First-principles data

When TaWS2Se2 in P3m1 is calculated with r2SCAN+D3(BJ) (remark: without LO-TO splitting), the highest Γ-point phonon frequency is 410 cm⁻¹.